crystal  symmetry  case  method  remark  result
Pd5In  #155  -  r²SCAN  -  V/N 15.6 Å3/atom
HfZrPtTe5S  #8  -  HSE06  -  calculated bandgap 0.45 eV
cubic perovskite CsMgCl3  #221  -  PET-OMAD-S (machine-learned potential)  -  V/N 25.4 Å3/atom
In3Ga4P6As  R3m  +3% biaxial strain in the (0001) plane, other dimensions held  r2SCAN+D3(BJ)  -  elastic strain energy 22.26 meV per atom; average of the two in-plane principal stresses (tension taken as positive) 4.909 GPa
Mg2SSe  P3m1  -  WC  doubtful: it includes the strain energy of another functional's geometry  total energy with respect to the R-3m structure 54.75 meV per atom
V3Mo2  #166  uniaxial ε_[0001] = -2.25%, ε⊥ = 0  r²SCAN  -  mean nearest-neighbour (NN) spacing 2.590 Å; smallest first-neighbour distance of molybdenum 2.585 Å; distance from molybdenum to the furthest atom in its first coordination sphere 2.649 Å
HfAuAgZn  #216  with the lattice vectors of HfAuCuZn  PBEsol  -  DOS within ~0.2 eV of EF 0.323 states/eV per atom; Fermi-surface average of vF 6.533 10⁵ m/s
NbSi4C5  #156  -  r2SCAN+SOC  -  DOS within ~0.2 eV of EF 0.282 states/eV per atom
KCdSbCl6  #149  -  SevenNet-0+D3(BJ) (machine-learned potential)  without LO-TO splitting  maximum zone-center phonon frequency (no LO-TO splitting) 247 cm-1
AgCo2Al3  P4/mmm  -  PBEsol  -  elastic modulus C33 160.7 GPa; elastic modulus C44 87.12 GPa; polycrystalline Poisson's ratio ν (Hill average) 0.304; aggregate compressional wave velocity VP 6.040 km/s; transverse elastic wave velocity in the polycrystal 3.208 km/s; θD from the mean sound velocity 456.1 K
TlVOBr3Cl  #1  -  DD-PBE0+SOC  -  calculated bandgap 1.07 eV
BaIn2PbO6  #148  -  HISS  doubtful  hole effective mass mh* harmonically averaged over directions 1.779 mₑ